DFT-LDA predicts that Ge1 Ta1 (P3m1) has a density of states within about 0.2 eV of the Fermi level of 0.667 states/eV per atom.
HSE06 hybrid DFT gives Cu1 Mg3 S3 Se1 (Cm) a density of states within about 0.2 eV of the Fermi level of 0.324 states/eV per atom.
DFT (PBEsol) gives Zr2Mo3N5 (P-6m2) a density of states within about 0.2 eV of the Fermi level of 0.415 states/eV per atom, a shear modulus (Hill average) of 165.9 GPa, a Young's modulus (Hill average) of 423.0 GPa, an elastic constant C11 of 548.9 GPa, an elastic constant C12 of 174.8 GPa and an elastic constant C13 of 172.7 GPa.
r2SCAN meta-GGA gives TiTaNbRh (F-43m) (on the lattice of TiTaMoRh) a density of states within about 0.2 eV of the Fermi level of 0.874 states/eV per atom, a Drude plasma energy (mean over directions) of 4.678 eV and a resistivity times mean free path, ρλ (mean over directions) of 10.62 10⁻¹⁶ Ω m².
DFT (PBEsol) gives Mo2 N4 Nb1 Zr1 (Pmm2) a density of states within about 0.2 eV of the Fermi level of 0.285 states/eV per atom, a shear modulus (Hill average) of 188.5 GPa, a Young's modulus (Hill average) of 476.6 GPa, a Poisson's ratio (Hill average) of 0.264, a longitudinal speed of sound in a polycrystal of 8.251 km/s and a transverse speed of sound in a polycrystal of 4.669 km/s.
rVV10 predicts that Br6 Cu2 Mo1 (R-3) has a density of states within about 0.2 eV of the Fermi level of 0.749 states/eV per atom, a spin polarisation near the Fermi level of 94.90 % and a largest spin moment on one atom of 2.075 μB.
AM05 gives Al1 Mg1 Zn1 (Imma) a density of states within about 0.2 eV of the Fermi level of 0.378 states/eV per atom.
DFT (PBEsol) gives Al1 Cr2 Mn3 (P4/mmm) (P = 5 GPa) a density of states within about 0.2 eV of the Fermi level of 0.686 states/eV per atom.
MS1 gives La1 Pd1 Si1 (I4_1md) a density of states within about 0.2 eV of the Fermi level of 0.584 states/eV per atom.
r2SCAN meta-GGA predicts that Au1 Ta1 Ti2 (Ama2) (same cell size and shape as Ti2VAu) (remark: doubtful: the average over energy may be far from the value at the Fermi level itself, and can even change the other way) has a density of states within about 0.2 eV of the Fermi level of 0.604 states/eV per atom.
r2SCAN meta-GGA gives Rh1 Sc4 Zr1 (P4/mmm) a density of states within about 0.2 eV of the Fermi level of 1.161 states/eV per atom, a Drude plasma energy (mean over directions) of 2.947 eV, a Drude plasma energy (in the basal plane) of 3.333 eV, a Drude plasma energy (along c) of 1.959 eV, a resistivity times mean free path, ρλ (mean over directions) of 15.54 10⁻¹⁶ Ω m² and a resistivity times mean free path, ρλ (in the basal plane) of 12.66 10⁻¹⁶ Ω m².
DFT (PBEsol) predicts that IrNiGe2 (Pmc21) has a density of states within about 0.2 eV of the Fermi level of 0.312 states/eV per atom, a shear modulus (Hill average) of 74.89 GPa, a Young's modulus (Hill average) of 196.3 GPa, a Poisson's ratio (Hill average) of 0.311, a longitudinal speed of sound in a polycrystal of 4.866 km/s and a transverse speed of sound in a polycrystal of 2.550 km/s.
MS-PBEl gives Au1 Sb1 Sn1 (P3m1) (P = 6 GPa) a density of states within about 0.2 eV of the Fermi level of 0.390 states/eV per atom and a mean Fermi velocity of 12.23 10⁵ m/s.
HSE06 hybrid DFT gives merenskyite (palladium ditelluride) (uniaxially strained by +1% along [11-20]) a density of states within about 0.2 eV of the Fermi level of 0.382 states/eV per atom, a mean Fermi velocity of 7.022 10⁵ m/s, an energy relative to the unstrained cell of 0.694 meV/atom and a uniaxial stress, positive in tension of 0.956 GPa.
r²SCAN+SOC predicts that Mo2 Si3 Ti1 (Amm2) has a density of states within about 0.2 eV of the Fermi level of 0.137 states/eV per atom.
DFT (PBEsol) predicts that Co2 V1 Zn1 (Fm-3m) has a density of states within about 0.2 eV of the Fermi level of 0.810 states/eV per atom, a mean Fermi velocity of 1.628 10⁵ m/s, a spin polarisation near the Fermi level of 63.20 % and a largest spin moment on one atom of 0.524 μB.
DFT (PBEsol) gives AuCu4In (F-43m) a density of states within about 0.2 eV of the Fermi level of 0.378 states/eV per atom, a shear modulus (Hill average) of 42.75 GPa, a Young's modulus (Hill average) of 116.4 GPa, an elastic constant C11 of 182.0 GPa, an elastic constant C12 of 119.0 GPa and an elastic constant C44 of 52.46 GPa.
HSE06 hybrid DFT gives rock-salt HfN (Fm-3m) (+1.8% shear strain between [110] and [001]) a density of states within about 0.2 eV of the Fermi level of 0.263 states/eV per atom, a mean Fermi velocity of 12.36 10⁵ m/s, an energy relative to the unstrained cell of 1.184 meV/atom and a shear stress of 2.069 GPa.
DFT-LDA predicts that AgGaSe2 (silver gallium diselenide) (R-3m) has a density of states within about 0.2 eV of the Fermi level of 0.074 states/eV per atom.
HSE06 hybrid DFT predicts that C40 vanadium disilicide (+2.25% [11-20]/[1-100] shear strain) has a density of states within about 0.2 eV of the Fermi level of 0.371 states/eV per atom, an energy relative to the unstrained cell of 3.452 meV/atom and a shear stress of 3.978 GPa.
TM gives TaV2SiC4 (P3m1) (-1% biaxial strain in the (10-10) plane) a density of states within about 0.2 eV of the Fermi level of 0.588 states/eV per atom.
r2SCAN meta-GGA predicts that CuHfN2 (I41/amd) has a density of states within about 0.2 eV of the Fermi level of 0.319 states/eV per atom.
mBEEF predicts that B1 N3 Sn4 (Pm-3m) has a density of states within about 0.2 eV of the Fermi level of 0.192 states/eV per atom.
r²SCAN-L predicts that As1 Ga2 In2 N3 (Pmm2) (+3.6% biaxial strain parallel to (010)) has a density of states within about 0.2 eV of the Fermi level of 0.137 states/eV per atom.